Computed values

| Crystal | Symmetry | System | Method | ΔE vs. the undeformed cell [meV per atom] | Average in-plane stress (tensile positive) [GPa] |
|---|---|---|---|---|---|
| 2H-tungsten diselenide | - | biaxial ε∥ = +1%, (0001) plane | GFN1-xTB (tight binding) | 2.356 | 1.954 |
| calcium carbonate | Pnma | (001) plane strained biaxially by +2.4%, remaining dimensions unchanged | SevenNet-0+D3(BJ) (machine-learned potential) | 7.493 | 3.782 |
| ordered Ge2.5Si0.5N4 | F-43m | biaxial ε∥ = -2%, (001) plane | PET-MAD-S 1.6+D3(BJ) (machine-learned potential) | 11.72 | -10.20 |
| quartz (silica) | P3121 | biaxial ε∥ = -2.4%, (0001) plane | PET-OMat-S (machine-learned potential) | 4.722 | -2.394 |